Computed values

AM05 predicts that Cu2SnTe3 (Imm2, no. 44) has a density of states within about 0.2 eV of the Fermi level of 0.136 states/eV per atom.